DFT results

Ca₂Ir₅B₂As [P4/mbm, #127]
functional: DFT (r2SCAN)
volume: 14.1 Å³/atom

ScInS₃ [I4₁/amd, #141]
functional: DFT (r2SCAN)
volume: 23.4 Å³/atom